Computed values

When AlCdInO4 (R3m) is calculated with r2SCAN0, the theoretical energy band gap is 3.6 eV.
When In2Al3As4Sb (Cm) (constrained to the Ga2Al3As4Sb lattice) is calculated with PBEsol+D3, the hole eff. mass (directional harmonic avg.) is 0.200 m0.
When CuGaBr4 (C2/m) (+1% [010] uniaxial strain) is calculated with PBE+D3(BJ), the E_strain is 0.284 meV per atom.
Experimentally, SrO (Fm-3m) has a longitudinal speed of sound of 5.674 km/s (300 K, Hill average of single-crystal elastic constants), a transverse speed of sound of 3.423 km/s (rock salt, single crystal, 298 K, Hill average from single-crystal constants, ultrasonic pulse) and a Debye temperature of 437.8 K (rock salt, 298 K, from elastic constants, Hill average of single-crystal elastic constants, ultrasonic pulse). When rocksalt strontia (Fm-3m) is calculated with PET-MAD-S 1.6+D3(BJ) (machine-learned potential), the longitudinal wave velocity of the polycrystalline aggregate is 5.877 km s⁻¹, the v_t (polycrystal) is 3.477 km s⁻¹ and the elastic-constant Debye temperature T_D is 445.9 K.